Calculated properties

Calculations on Ba2HfZrO6 (P4/mmm) with PBEsol yield a direction-averaged optical dielectric constant of 4.837.
With PBE, we obtain for Al substituting for Si in GeSiO4 (Cc) (16.7% Al) a calculated largest energy gap near the Fermi level of 3.912 eV and a calculated E$_{LUMO}$ − E$_{HOMO}$ of 0.038 eV.
Calculations on tantalum on the molybdenum site in NbMoS$_{4}$ (P-6m2, #187) (on 1 of 4 sublattice sites) with optB88-vdW (remark: doubtful: it includes the strain energy of another functional's geometry) yield a substitutional energy of -0.9 eV.
Calculations on Ti$_{2}$VC$_{3}$ (Immm, #71) with PET-MAD-S 1.6 (machine-learned potential) yield a ΔE$_{f}$ of -0.9 eV/atom.